Calculated properties

Crystal, Space group, Functional, Result
Ba3Ca, Fm-3m, DFT-PBEsol, cell volume per atom 53.0 Å³/atom
TcNiPdSe6, P312, rVV10, E_f -0.19 eV per atom